compound & symmetry & case & theory & remark & result \\
\hline
the reaction Rh(acac)(cod)* → Rh(cod)* + acac* on Rh(211) precovered with 7.9 O per nm² & - & 1.78 nm² cell, acac: acetylacetonate, cod: 1,5-cyclooctadiene & harmonic transition-state theory on RPBE//rev-vdW-DF2 & the surface itself rearranges; only an estimate, as no saddle converged; may be too fast, as any rise to the separated fragments isn't counted; the reactant is unbound in this method, so this means little & log10 of the forward rate coefficient in s⁻¹ at 200 °C 6.3; log10 of the forward rate coefficient in s⁻¹ at 300 °C 7.7; log10 of the forward rate coefficient in s⁻¹ at 400 °C 8.6 \\
hafnium diboride & P6/mmm, #191 & diffusion of interstitial H, along [001], the slowest diffusion direction, tunneling neglected & r2SCAN+rVV10 + harmonic transition-state theory on rescaled r2SCAN geometries and vibrations & not checked against measurements & log10 of the diffusion coefficient in m²/s at 100 °C -24.1; log10 of the diffusion coefficient in m²/s at 400 °C -15.9; log10 of the diffusion coefficient in m²/s at 800 °C -12.1; Arrhenius activation energy E_a of diffusion at 400 °C 1.36 eV; log10 of the diffusion pre-exponential factor D_0 (m²/s) at 400 °C -5.7 \\
amorphous In-Zn oxide (In:Zn = 1:5) & - & O atom (bonded to 1 In and 4 Zn; 3.03 Å from the defect) at an O vacancy (charge 0; the missing O was bonded to 1 In and 3 Zn; nearest metals Zn at 1.5 Å, Zn at 2.0 Å, Zn at 2.4 Å, In at 2.5 Å and Zn at 3.1 Å) & HSE06 on r2SCAN geometries & such values missed their lab check; a learned potential made the glass & C_Q(¹⁷O) -4.24 MHz \\
Ge4Se3S & P-1, #2 & Be_Ge, ordered alloy, host site 2i (neighbors: 1 × S, 2 × Se, ⟨d⟩ = 2.53 Å) & r2SCAN+rVV10 & - & shortest Be–S bond length, q = 0 2.02 Å; off-centre displacement of the Be atom at charge 0 0.98 Å \\
4H-SiC(0001), with one OH on each top Si atom & - & ordered monolayer of the aminosilane C14H16F17NSi (O-H* + R-SiMe2(NMe2) → O-SiMe2R* + HNMe2, R = 1H,1H,2H,2H-perfluorodecyl), 2.04 molecules per nm², 1 per cell & BEEF-vdW on rev-vdW-DF2 geometries & this kind of calculation missed its lab check; on the hexagonally stacked one of this polytype's two terraces; such changes were mostly too negative; the uncoated slab has two close forms, which differ in work function; the reference surface relaxed to a lower form & Φ_coated − Φ_uncoated (step in E_vac at zero band bending) 0.25 eV \\
gas-phase homolytic dissociation of SbCl3(py) into SbCl2(py) and an Cl atom & - & py: pyridine & r2SCAN-D4//ωB97X-D3(BJ) & not checked against measurements & bond dissociation energy (BDE) at 0 K 3.49 eV \\
dissociation of Ir(acac)3* into Ir(acac)2* and acac* on Ir(111) with 15.5 preadsorbed Zn atoms per nm² & - & 1.61 nm² cell, acac: acetylacetonate & rev-vdW-DF2 & - & d(Ir–O) at the transition state for the bond being cleaved 2.23 Å; modulus of the imaginary harmonic frequency of the transition structure on a rigid slab 83 1/cm; net adsorbate charge at the transition state from Bader analysis -0.63 e; ZPE correction to the forward barrier -0.11 eV \\
bare cubic bixbyite In2O3(111) & - & band of the symmetric Mo-O stretch of O bonded to In and Mo (one mode per cell) at the reacting site after the step MoO2Cl2 → MoO2Cl* + Cl*, 1.8 nm² surface cell & rev-vdW-DF2 & such values missed their lab check in r2SCAN+rVV10; other bonds also changed, which the equation doesn't show; the product may have lower forms & harmonic frequency ω 914 1/cm \\
amorphous Ga-Zn oxide (Ga:Zn = 1:2) & - & O atom (bonded to 2 Ga and 1 Zn; 3.68 Å from the defect) at interstitial H (charge -1; as a hydroxyl; nearest metals Zn at 2.4 Å, Ga at 2.6 Å, Zn at 2.6 Å, Ga at 2.6 Å and Zn at 3.0 Å) & HSE06 on r2SCAN geometries & such values missed their lab check; a learned potential made the glass; metals trap two of the electrons, and in HSE06 such forms are almost never as stable as charge +1 & C_Q(¹⁷O) -4.15 MHz \\
a-Si3N4 (NH2 areal density = 4.3 nm⁻², NH areal density = 4.3 nm⁻²) & - & etch step (*N)SiF3 + HF(g) → *NH + SiF4(g) (HF breaking the last Si-N back bond; once the site has reacted with 2 HF), Si site with initial Si-F bond lengths of 1.57, 1.58 and 1.59 Å and Si-N of 1.68 Å, cleavage of the 1.68 Å bond, 1.16 nm² surface cell & rev-vdW-DF2//r2SCAN+rVV10 & not checked against measurements; its edge-sharing tetrahedra may be unusually reactive; one patch of a glass that a learned potential made; one site of one small amorphous model; the reference surface relaxed to a lower form; the surface is metastable, as it has a lower form & ΔE_rxn with reactants and products at infinite separation -0.80 eV; adsorbed product complex energy with respect to the isolated reactants -1.09 eV; energy required to desorb the volatile reaction product 0.29 eV \\
rutile germanium dioxide & P4_2/mnm, #136 & Co_Ge, charge -2, spin 3/2, about D2h symmetry, nucleus: O with 3 Ge at 1.86 to 1.90 Å, 4.38 Å from the atom with the most spin, mean of 2 alike & DD-PBE0 on HSE06 geometries & - & ¹⁷O isotropic hyperfine coupling constant -2.80 MHz; anisotropic part b of the ¹⁷O hyperfine interaction (A∥ = a_iso + 2b) -0.24 MHz; eQV_zz/h at the ¹⁷O nucleus 7.54 MHz; Voronoi spin population of the atom 0.003 electrons \\
interstitial O near the interface of amorphous Al2O3 on monolayer MoS2 & - & 2.1 Å into the amorphous Al2O3 from interface 1, bonded to 1 Al + 1 O at charge +2, bonded to 2 Al + 1 H at charge -2 & TASK & one site in one model; a metastable level in HSE06; the glass itself may hold the carrier; includes a wider rearrangement of the stack; not converged with the cell's size; an unsure charge correction; its depth differs with its charge; the same calculation in HSE06 missed its lab check & energy separation from the monolayer MoS2 VBM up to the (+2/+1) transition level 0.62 eV \\